DFT results

Q: What does HSE give for Ta2IrAl5 (space group C2/m)?
A: The bulk modulus is 163 GPa.

Task: estimate the HSE result for PtSTe (space group #216).
Answer: bulk modulus 51 GPa

Task: estimate the GGA-PBEsol result for Sr2FeTaO6 (space group Fm-3m) (remark: doubtful: two programs disagree under PBEsol).
Answer: bulk modulus 141 GPa

Q: What does GGA-PBEsol give for Ca2SbI (space group #156)?
A: The bulk modulus is 28 GPa.

Q: What does SevenNet-l3i5 (machine-learned potential) give for CdCu3O4 (space group #223)?
A: The bulk modulus is 161 GPa.

Q: What does PET-OMAD-S+D3(BJ) (machine-learned potential) give for InGa7Se7S (space group #156)?
A: The bulk modulus is 38 GPa.

Q: What does GGA-PBEsol give for SrTaNO2 (space group #99)?
A: The bulk modulus is 155 GPa.

Task: estimate the r²SCAN result for Mo2RhCo (space group #123).
Answer: bulk modulus 281 GPa

Q: What does HSE give for LaRuPbSi (space group #11)?
A: The bulk modulus is 101 GPa.

Q: What does GGA-PBEsol give for CdHg4Se3Te2 (space group #8)?
A: The bulk modulus is 47 GPa.

Q: What does MEAM (force field) give for CrNi3 (space group #194) (remark: not the ground state)?
A: The bulk modulus is 187 GPa.

Task: estimate the GGA-PBEsol result for CaIn2Bi2 (space group #194).
Answer: bulk modulus 36 GPa

Task: estimate the SevenNet-0 (machine-learned potential) result for V8Ge (space group I4/mmm).
Answer: bulk modulus 187 GPa

Task: estimate the rev-vdW-DF2 result for GeGaBiSe (space group #156).
Answer: bulk modulus 32 GPa

Task: estimate the SevenNet-0 (machine-learned potential) result for HfZr3Sb2As2 (space group #156).
Answer: bulk modulus 96 GPa

Task: estimate the HSE12s result for TaZnAl2 (space group I-4m2).
Answer: bulk modulus 134 GPa